Simulation summary

SrNa₂S₂ (P3̄m1); r2SCAN+rVV10; theoretical density 2.70 g cm⁻³; E_hull (compound itself excluded from the hull) 20 meV atom⁻¹; cohesive energy 3.81 eV per atom
MgCdS₄C₄N₄ (Pc); r²SCAN; volume per atom 23.3 Å3/atom